SnBe₇Te₈ [P3m1, no. 156], (0001) surface
functional: r²SCAN+rVV10
surface energy: 0.29 J/m2

Mo₃ScLiO₈ [P6₃mc, no. 186], (10-13) surface
functional: r²SCAN+U
remark: may be polar
surface energy: 1.43 J/m2

Al3Si2 [R-3m], (01-18) surface
functional: DFT-r2SCAN
surface energy: 0.79 J/m2

Ge₇Se [P2/m, no. 10], (10-1) surface
functional: DFT-r2SCAN
surface energy: 0.90 J/m2

LiCuFeSnS4 [Pc], (230) surface
functional: DFT-r2SCAN
remark: may be polar
surface energy: 0.42 J/m2

Ta2WRe [Cmmm], (113) surface
functional: DFT-r2SCAN
surface energy: 3.37 J/m2

Cs3KSe4 [Immm], (001) surface
functional: r²SCAN+rVV10
surface energy: 0.25 J/m2

HgZn3Se4 [Pmn21], (120) surface
functional: r²SCAN+rVV10
surface energy: 0.42 J/m2